Relaxed structures from a DFT study of Si on C's site next to interstitial C in SiC (P63mc)

They can include metastable forms and reference structures, such as a clean host or a free molecule. Learned potentials proposed many of the starting structures, and made any amorphous part.

A periodic cell (C80Si81), relaxed in HSE06:
161
Lattice="-6.1455 10.6444 0 7.6819 -2.6611 -10.0561 -12.2911 -5.3222 0" pbc="T T T"
Si -0.001 -5.32 -10.054
Si 3.073 0.003 -10.051
Si 4.606 2.663 -10.054
Si -3.072 -5.316 -10.042
Si -9.217 0 -10.044
Si 6.139 0.002 -10.048
Si -7.671 2.659 -10.04
Si 1.542 2.668 -10.043
C -6.185 -5.252 -8.162
C -3.003 -5.228 -8.168
C -7.688 -2.652 -8.174
C -4.612 -2.656 -8.175
C -1.529 -2.618 -8.188
C 1.488 -2.647 -8.184
C 4.481 -2.642 -8.222
C -9.185 -0.035 -8.156
C -6.134 0.003 -8.171
C -3.074 -0.014 -8.184
C 0.008 0.016 -8.179
C 3.073 0.004 -8.164
C -1.542 2.606 -8.19
C -7.556 2.681 -8.168
C -4.559 2.66 -8.184
C 1.541 2.685 -8.158
C -0.068 5.194 -8.234
C -6.136 5.335 -8.17
C -3.082 5.319 -8.17
Si -10.796 2.648 -7.937
Si -4.579 -5.9 -7.458
Si -6.171 -3.51 -7.539
Si -3.041 -3.482 -7.544
Si -0.025 -3.534 -7.547
Si -7.668 -0.908 -7.538
Si -4.607 -0.891 -7.548
Si -1.524 -0.865 -7.549
Si 1.531 -0.878 -7.544
Si 4.61 -0.884 -7.529
Si -3.06 1.744 -7.549
Si -6.064 1.779 -7.54
Si 0.013 1.779 -7.543
Si 3.07 1.784 -7.539
Si -1.589 4.342 -7.545
Si -4.611 4.429 -7.544
Si -7.659 4.451 -7.525
Si 1.529 4.475 -7.515
Si -0.47 6.815 -7.536
Si -3.172 7.1 -7.538
Si -8.933 1.679 -7.44
C -11.485 2.008 -6.34
C -3.053 -3.488 -5.655
C -4.613 -0.897 -5.659
C -1.525 -0.867 -5.655
C 1.535 -0.882 -5.65
C -3.066 1.735 -5.658
C -6.061 1.771 -5.651
C -1.609 4.326 -5.654
C -4.618 4.424 -5.655
C -0.455 6.841 -5.731
C -6.178 7.108 -5.655
C -3.185 7.087 -5.65
C -7.671 -6.222 -5.641
C -9.217 -3.543 -5.646
C -6.154 -3.542 -5.649
C -10.771 -0.862 -5.629
C -7.677 -0.892 -5.649
C -8.977 1.77 -5.572
C 0.01 1.776 -5.649
C -7.657 4.454 -5.635
C -10.674 4.605 -5.588
Si -10.474 2.798 -5.118
Si -9.216 -5.319 -5.026
Si -6.134 -5.308 -5.004
Si -10.751 -2.653 -5.022
Si -7.681 -2.657 -5.023
Si -4.614 -2.659 -5.033
Si -1.537 -2.629 -5.032
Si -9.199 0.012 -5.005
Si -6.136 -0.001 -5.034
Si -3.08 -0.018 -5.038
Si 0.008 0.011 -5.027
Si -1.552 2.603 -5.024
Si -7.538 2.684 -4.986
Si -4.565 2.655 -5.027
Si -0.097 5.203 -5.008
Si -6.132 5.337 -5.029
Si -3.097 5.305 -5.034
Si -9.154 5.412 -4.998
Si -4.662 7.99 -5.025
Si -1.676 7.98 -5.007
C -3.086 -0.009 -3.155
C -10.751 2.657 -3.231
C -9.221 -5.321 -3.136
C -10.755 -2.664 -3.132
C -7.685 -2.662 -3.139
C -4.615 -2.665 -3.148
C -12.311 -0.023 -3.133
C -9.215 -0.006 -3.132
C -6.149 -0.002 -3.15
C -0.005 -0.002 -3.134
C -13.853 2.659 -3.132
C -7.641 2.676 -3.116
C -4.596 2.664 -3.142
C -1.538 2.651 -3.143
C -12.296 5.326 -3.132
C -9.198 5.337 -3.127
C -6.132 5.329 -3.144
C -3.077 5.318 -3.145
C -7.688 7.983 -3.15
C -4.615 7.986 -3.144
Si -10.761 0.883 -2.553
Si -12.291 3.541 -2.552
Si -10.755 -4.436 -2.505
Si -7.683 -4.433 -2.506
Si -12.295 -1.79 -2.5
Si -9.217 -1.776 -2.506
Si -6.148 -1.775 -2.516
Si -3.081 -1.779 -2.525
Si -13.837 0.881 -2.51
Si -7.677 0.892 -2.516
Si -4.618 0.89 -2.526
Si -1.559 0.886 -2.533
Si -9.204 3.548 -2.535
Si -3.067 3.546 -2.51
Si -15.376 3.553 -2.499
Si -6.12 3.562 -2.494
Si -10.75 6.209 -2.515
Si -7.666 6.207 -2.512
Si -4.605 6.214 -2.51
Si -6.151 8.854 -2.531
C -10.764 0.886 -0.651
C -1.586 0.895 -0.656
C -6.161 8.822 -0.656
C -10.767 -4.446 -0.593
C -12.294 -1.784 -0.611
C -9.218 -1.775 -0.621
C -6.149 -1.773 -0.624
C -13.832 0.886 -0.621
C -7.688 0.892 -0.632
C -4.635 0.896 -0.641
C -12.288 3.541 -0.648
C -9.225 3.534 -0.645
C -15.369 3.551 -0.61
C -6.135 3.558 -0.609
C -3.073 3.55 -0.62
C -13.825 6.211 -0.621
C -10.751 6.208 -0.628
C -7.681 6.183 -0.636
C -4.607 6.213 -0.619
C -9.23 8.865 -0.635
Si -0.068 -0.043 -0.128
Si -12.295 -0.001 -0.007
Si -9.224 0.009 -0.016
Si -6.163 0.004 -0.01
Si -3.116 0.002 -0.037
Si -13.825 2.661 -0.004
Si -10.759 2.651 -0.016
Si -7.679 2.665 -0.01
Si -12.283 5.316 -0.013
Si -9.221 5.302 -0.017
Si -7.705 7.944 -0.039
Si -10.763 7.979 -0.004

A periodic cell (C80Si81), relaxed in DD-r2SCAN (15.1% exact exchange):
161
Lattice="-6.1389 10.6328 0 7.6736 -2.6582 -10.0475 -12.2777 -5.3164 0" pbc="T T T"
Si -3.071 -5.311 -10.03
Si -0.004 -5.317 -10.042
Si -9.21 -0.003 -10.032
Si 3.067 0 -10.038
Si 6.13 0 -10.035
Si -7.665 2.654 -10.028
Si 1.538 2.662 -10.032
Si 4.599 2.657 -10.042
C -6.179 -5.252 -8.151
C -3.002 -5.223 -8.158
C -7.682 -2.654 -8.163
C -4.609 -2.655 -8.164
C -1.53 -2.617 -8.177
C 1.483 -2.647 -8.173
C 4.472 -2.645 -8.211
C -6.13 0 -8.161
C -3.073 -0.015 -8.174
C 0.005 0.013 -8.169
C 3.068 -0.001 -8.154
C -1.543 2.602 -8.179
C -7.551 2.675 -8.158
C -4.559 2.654 -8.173
C -0.069 5.189 -8.22
C -6.132 5.327 -8.16
C -3.083 5.309 -8.159
C -9.176 -0.04 -8.146
C 1.537 2.676 -8.149
Si -10.787 2.641 -7.926
Si -6.166 -3.511 -7.529
Si -3.04 -3.48 -7.534
Si -0.028 -3.532 -7.536
Si -7.661 -0.912 -7.528
Si -4.604 -0.892 -7.537
Si -1.525 -0.866 -7.539
Si 1.526 -0.88 -7.534
Si 4.604 -0.888 -7.518
Si -3.06 1.741 -7.539
Si -6.061 1.774 -7.53
Si 0.009 1.774 -7.533
Si 3.064 1.777 -7.529
Si -1.589 4.336 -7.534
Si -7.653 4.444 -7.515
Si -4.61 4.422 -7.534
Si 1.526 4.461 -7.508
Si -0.466 6.811 -7.524
Si -3.172 7.088 -7.529
Si -4.573 -5.899 -7.448
Si -8.927 1.674 -7.433
C -11.494 2.043 -6.329
C -0.46 6.829 -5.721
C -7.665 -6.221 -5.633
C -9.21 -3.542 -5.637
C -6.15 -3.54 -5.64
C -3.052 -3.484 -5.646
C -10.762 -0.862 -5.623
C -7.671 -0.894 -5.64
C -4.61 -0.898 -5.65
C -1.526 -0.868 -5.647
C 1.53 -0.884 -5.641
C -3.066 1.731 -5.649
C -8.975 1.766 -5.566
C -6.06 1.766 -5.642
C 0.007 1.773 -5.641
C -1.61 4.321 -5.645
C -7.651 4.447 -5.626
C -4.617 4.417 -5.647
C -10.661 4.603 -5.579
C -6.175 7.098 -5.646
C -3.188 7.077 -5.641
Si -10.468 2.797 -5.109
Si -9.209 -5.316 -5.018
Si -6.128 -5.306 -4.996
Si -10.743 -2.652 -5.015
Si -7.675 -2.657 -5.015
Si -4.612 -2.657 -5.025
Si -1.538 -2.628 -5.023
Si -9.191 0.011 -4.997
Si -6.132 -0.004 -5.026
Si -3.079 -0.02 -5.029
Si 0.005 0.009 -5.019
Si -4.565 2.649 -5.019
Si -1.554 2.6 -5.016
Si -7.537 2.678 -4.98
Si -0.099 5.195 -5.001
Si -6.129 5.329 -5.021
Si -3.098 5.296 -5.025
Si -9.145 5.406 -4.989
Si -4.661 7.978 -5.017
Si -1.68 7.966 -4.999
C -10.742 2.653 -3.224
C -9.214 -5.318 -3.13
C -10.746 -2.663 -3.127
C -7.679 -2.661 -3.133
C -4.613 -2.664 -3.142
C -12.3 -0.025 -3.128
C -9.208 -0.008 -3.126
C -6.145 -0.004 -3.144
C -3.085 -0.011 -3.149
C -0.007 -0.003 -3.129
C -1.54 2.645 -3.136
C -13.842 2.653 -3.126
C -7.636 2.671 -3.111
C -4.594 2.659 -3.136
C -12.285 5.318 -3.126
C -9.189 5.33 -3.12
C -6.128 5.321 -3.137
C -3.076 5.31 -3.138
C -7.682 7.973 -3.143
C -4.614 7.975 -3.137
Si -10.746 -4.433 -2.499
Si -7.677 -4.431 -2.5
Si -12.284 -1.79 -2.494
Si -9.21 -1.776 -2.5
Si -6.145 -1.775 -2.51
Si -3.08 -1.779 -2.518
Si -13.825 0.878 -2.505
Si -10.753 0.88 -2.548
Si -7.672 0.889 -2.51
Si -4.615 0.886 -2.519
Si -1.56 0.882 -2.526
Si -15.362 3.546 -2.493
Si -12.281 3.535 -2.546
Si -9.197 3.544 -2.528
Si -3.067 3.539 -2.504
Si -6.117 3.555 -2.489
Si -10.741 6.201 -2.509
Si -7.661 6.199 -2.505
Si -4.603 6.205 -2.504
Si -6.148 8.843 -2.524
C -1.587 0.891 -0.651
C -10.757 -4.442 -0.589
C -12.284 -1.784 -0.607
C -9.211 -1.775 -0.617
C -6.145 -1.773 -0.62
C -13.82 0.882 -0.617
C -10.755 0.883 -0.647
C -7.682 0.889 -0.628
C -4.633 0.892 -0.637
C -15.355 3.545 -0.606
C -12.277 3.535 -0.644
C -9.217 3.528 -0.64
C -3.072 3.543 -0.616
C -6.132 3.551 -0.606
C -13.813 6.202 -0.617
C -10.742 6.198 -0.623
C -7.676 6.175 -0.631
C -4.604 6.204 -0.615
C -6.157 8.812 -0.65
C -9.223 8.852 -0.63
Si -0.07 -0.043 -0.121
Si -12.284 -0.003 -0.003
Si -9.217 0.007 -0.012
Si -6.16 0.002 -0.006
Si -3.116 -0.001 -0.033
Si -10.75 2.647 -0.013
Si -13.813 2.655 0
Si -7.673 2.66 -0.005
Si -12.273 5.308 -0.009
Si -9.213 5.295 -0.012
Si -7.699 7.934 -0.033
Si -10.754 7.968 0
